DFT results

Nb2Hf2CN3 (No. 10), (110) surface plane, 10.7 Å thin film by r2SCAN → surface energy σ 2.1 J/m^2
SnMn3N (No. 221) by AM05 → mean density of states in a window of roughly ±0.4 eV centred on EF 0.966 states/eV per atom, DOS spin polarization near EF -23.14 %, highest spin magnetic moment among all atomic sites 0.849 Bohr magnetons; vs measured: SnMn3N (T1 tetragonal (c/a > 1)): ordered moment = 3.5 μB (for Mn, Mn(III) site, approximate, preliminary data, neutron diffraction)
Cd6S2Se3Te (P31m) by PBEsol+D3(BJ) (remark: doubtful: it includes the strain energy of another functional's geometry) → ΔHf -0.5 eV per atom
AuCsSe3 (No. 15), (001) surface plane, 10.6 Å thin film by r2SCAN → ionization potential (IP) 5.2 eV
BaZrF6 (Cmme) by HSE06 → ΔHf -4.0 eV per atom
AlB2-type ZrB2, niobium substituting for zirconium, site fraction 1/8 by TM → mean density of states in a window of roughly ±0.4 eV centred on EF 0.150 states/eV per atom
V8Co (I4/mmm), (110) surface, 18.5 Å film by MEAM (force field) → surface energy σ 2.6 J/m^2
V5B2C (No. 140) by r2SCAN → a-axis lattice constant 5.550 Å, unit-cell parameter c 10.21 Å
V4NiGa (Cmmm), (010) surface, 12.4 Å film by HSE06 (remark: doubtful: it includes the strain energy of another functional's geometry) → surface energy σ 3.7 J/m^2
LiPoO2Br (No. 11), (001) surface plane, 14.3 Å thin film by PBEsol → surface energy σ 0.8 J/m^2
ZnTa2Br5Cl (No. 8) by vdW-DF2 → calculated energy gap 0.0 eV
PtCo2W (No. 119) by SevenNet-l3i5 (machine-learned potential) → bulk modulus K 275 GPa
BaLaF5 (C2/c), neutral La-on-Ba antisite, 28-atom cell by HSE06 → calculated widest gap in the density of states around EF 7.121 eV, calculated energy gap between occupied and unoccupied states 1.857 eV, net μ_spin per cell 1 Bohr magnetons, highest spin magnetic moment among all atomic sites 0.201 Bohr magnetons
V3Ag2S6Te (No. 189) by r2SCAN+SOC → mean density of states in a window of roughly ±0.4 eV centred on EF 0.436 states/eV per atom
In4Ga3Te6Se (P-1) by HSE06 → calculated energy gap 0.0 eV
MoWTaP3 (No. 187), chromium substituting for molybdenum, site fraction 1/6 by rev-vdW-DF2 → mean density of states in a window of roughly ±0.4 eV centred on EF 0.447 states/eV per atom